[ωB97X-D3(BJ)] product complex of the gas-phase silylation Mo(CH2CHCH2)Cp(CO)2 + SiH4 → Mo(CH2CHCH2)(SiH3)(CO)2 + CpH, singlet: r_H–C (bond formed during the reaction) = 1.10 Å, hydrogen-carbon bond order from Mayer analysis for the bond that the reaction forms = 0.94
[ωB97X-D3(BJ)] transition state of the gas-phase protolysis Ru(EtCp)2 + HCl → Ru(EtCp)Cl + EtCpH, singlet path; EtCpH: 1-ethylcyclopentadiene: bond-forming H···C distance = 1.15 Å, Mayer's bond order for the nascent hydrogen-carbon bond = 0.77